* an isolated pair of neutral Ge and Xe atoms, lowest electronic state found, head-on collision, by centre-of-mass energy: scalar-relativistic r²SCAN (remark: not checked against measurements) minimum approach distance at an energy of 1000 eV 0.664 Å, minimum approach distance at an energy of 3000 eV 0.4695 Å